Simulation summary

r2SCAN predicts that orthorhombic LaZnAl (space group Ima2, orthorhombic) has a σ_abs/V for a small spherical nanoparticle in water at λ = 400–700 nm of 13 μm²/μm³ and a σ_abs/V for a small spherical nanoparticle in water at λ = 700–1350 nm of 4.2 μm²/μm³.
r²SCAN+rVV10 gives Tl2U2HfSe6 (space group C2/m) a volume magnetization μ0M of 0.21 T.
r2SCAN predicts that tetragonal Y₅InGe₂ (space group I4/mcm, tetragonal) has a magnetic moment per atom of 0.07 μ_B/atom.
r²SCAN shifted to the HSE06 gap with spin–orbit coupling predicts that tetragonal SrMgBiH (space group P4/nmm, tetragonal) has a calculated absorption onset relative to the band gap of 1.01 eV, a lowest photon energy with direct absorption coefficient α_dir ≥ 10 μm⁻¹ of 2.26 eV, a linear absorption coefficient (direct transitions, 589 nm) of 5.8 per μm and a η_max of an ideal 0.5 μm thick solar cell (direct transitions only) of 6.3 %.